Calculated properties

ωB97M(2)//PBE0-D3(BJ) run on gas-phase reaction Co(MeCp)(C2H4)2 → Co(MeCp)(C2H4) + C2H4 (remark: this method missed its lab check; far from the other functionals) finished: bond dissociation enthalpy (BDE) at 298 K = 237.9 kJ mol⁻¹
CCSD(T)//PBE0-D3(BJ) run on gas-phase reaction InMe2(vinyl) → InMe2 + vinyl (remark: not checked against measurements) finished: bond dissociation enthalpy (BDE) at 298 K = 302.4 kJ mol⁻¹
ωB97M(2)//PBE0-D3(BJ) run on gas-phase reaction Mg(NEtMe)2 → Mg(NEtMe) + NEtMe (remark: not checked against measurements) finished: bond dissociation enthalpy (BDE) at 298 K = 284.5 kJ mol⁻¹
ωB97M-V//PBE0-D3(BJ) run on the gas-phase reaction Os(CO)3 → Os(CO)2 + CO (remark: this method missed its lab check; unsure, as CCSD(T) disagrees; spin-orbit coupling is treated only roughly; a ground state's spin is unsure) finished: bond dissociation enthalpy (BDE) at 298 K = 166.6 kJ mol⁻¹, ΔGr at 298 K and 1 bar = 128 kJ mol⁻¹, ΔGr at 500 K and 1 bar = 101 kJ mol⁻¹, ΔGr at 700 K and 1 bar = 75 kJ mol⁻¹
r2SCAN-D4//PBE0-D3(BJ) run on gas-phase reaction Mo(NtBu)2Br2 → Mo(NtBu)2Br + Br finished: bond dissociation enthalpy (BDE) at 298 K = 361.7 kJ mol⁻¹
ωB97M(2)//PBE0-D3(BJ) run on the gas-phase reaction Cu(acac)(OH2) → Cu(acac) + H2O, acac: acetylacetonato (remark: this method missed its lab check) finished: bond dissociation enthalpy (BDE) at 298 K = 71.6 kJ mol⁻¹
CCSD(T)//PBE0-D3(BJ) run on gas-phase reaction HfCp2I2 → HfCp2I + I (remark: not checked against measurements) finished: bond dissociation enthalpy (BDE) at 298 K = 310.2 kJ mol⁻¹
CCSD(T)//PBE0-D3(BJ) run on gas-phase reaction ReCp(CO)2(CNMe) → ReCp(CO)2 + CNMe, CNMe: methyl isocyanide (remark: not checked against measurements) finished: bond dissociation enthalpy (BDE) at 298 K = 278.1 kJ mol⁻¹